Simulation summary

Formula	Case	Method	Remark	Result
α-cristobalite SiO<sub>2</sub>(101) slab with 4.9 single Si–OH groups per square nanometer of surface	reaction O-H* + O-Ta(NMe2)4* → (O)2Ta(NMe2)3* + HNMe2 (later ligand exchange; following O-H* + Ta(NMe2)5 → O-Ta(NMe2)4* + HNMe2; the grafted Ta is bonded to one O of the surface), 1.63 nm² cell	r2SCAN+rVV10	this method missed its lab check on barriers	forward barrier relative to an intermediate 0.31 eV; E(TS) − E(adsorbed products) 1.05 eV; effective activation barrier E<sub>eff</sub> (maximum height of any state above any preceding state, desorption included) 0.55 eV
otherwise clean Ge (001)-2×1 surface with +1.5% in-plane lattice strain	reaction PH2* → PH* + H* (decomposition of an adsorbed fragment; the group's H moves to a surface Ge atom that is two bonds from its site, and its P atom bonds to a surface Ge atom that is two bonds from its site) at the two atoms of one dimer (Ge-PH2 and Ge-H), 2.64 nm² cell	HSE06-D3(BJ)//r2SCAN+rVV10	r2SCAN+rVV10 missed its lab check on barriers; a state with two lone dangling bonds may have a lower, spin-polarized form; a structure isn't fully relaxed; its electronic state is in doubt; the path was followed in a higher electronic state	ΔE‡ 1.63 eV; reverse barrier height E<sub>b</sub>,rev 1.06 eV